| Compound | Space group | Case | Functional | Result |
|---|---|---|---|---|
| VSb2 | I4/mcm | (101) surface, 6.3 Å film | LDA | magnetization M 0.3 Bohr magnetons per atom |
| WSTe | R3m, #160 | two-dimensional structure, 3-layer-thick film | MACE-MPA-0+D3(BJ) (machine-learned potential) | energy of cleavage 0.8 J/m^2 |
| AuPt3La2Si4 | C2, #5 | neutral missing lanthanum atom (next to 2 Au, 8 Pt and 8 Si), supercell of 30 atoms | r2SCAN | average DOS within approximately ±0.4 eV of the Fermi level 0.385 states/eV per atom |
| Ge5Si2C | P3m1, #156 | indium at the germanium position (site 4 of 5), dopant: In, 5% | GFN1-xTB (tight binding) | average DOS within approximately ±0.4 eV of the Fermi level 0.178 states/eV per atom |